Computed values

With r²SCAN, we obtain for LiTlTc2O8 in C2/m a calculated min. direct gap (incl. SOC) of 3.26 eV.